Computed values

clean α-Al<sub>2</sub>O<sub>3</sub>(0001) surface, ordered monolayer of the phosphonic acid C11H26NO3P (R-PO(OH)2 → RPO3H* + H*, R = 11-aminoundecyl, H* on a surface anion), 2.56 molecules per square nanometre, with 1 in the computational cell by rev-vdW-DF2 (remark: protons moved, so the layer isn't quite the equation's product; includes a rearrangement of the surface) -> tail gauche bond count 0 per cell, mean number of adsorbate–substrate bonds 3 per molecule, average adsorbate–substrate bond length d(O–Al) 1.82 Å
polar orthorhombic (Pca21) HfO2 with N on 3.12% of the anion sites and H on 3.12% of the anion sites, stress-free, Hf32O60N2H2 cell, uniform polarization reversal with the polar and spacer layers swapping roles by DFT-r2SCAN (remark: not checked against measurements) -> energy offset of the reversed-polarization state from the starting state, without dopant migration 38.3 meV per formula unit, ½ΔP on switching, c-axis component 50.5 μC/cm²